Simulation summary

compound  symmetry  case  functional  remark  equilibrium activation energy of diffusion by Os vacancies, from its most stable site (Os-rich) [eV]  equilibrium activation energy of diffusion by Al vacancies, from its most stable site (Os-rich) [eV]  equilibrium activation energy of diffusion by Os vacancies, from its most stable site (Al-rich) [eV]  equilibrium activation energy of diffusion by Al vacancies, from its most stable site (Al-rich) [eV]
OsAl  Pm-3m  dissolved Ga, rich limits set by the pure elements or spontaneous vacancies, ignoring other compounds  PBEsol on r²SCAN geometries  the same calculation in r2SCAN missed its lab check; this route is in doubt  4.52  5.99  3.59  7.88